{"compound": "ordered Sc₀.₇₅Al₀.₂₅N", "space_group": "C2/m", "system": "(010) face, 7.7 Å film", "method": "r²SCAN", "surface energy [J/m2]": 2.88}
{"compound": "W₂MoSi₆", "space_group": "Immm", "system": "(001) face, 19.4 Å film", "method": "r²SCAN", "remark": "doubtful: it includes the strain energy of another functional's geometry", "surface energy [J/m2]": 2.88}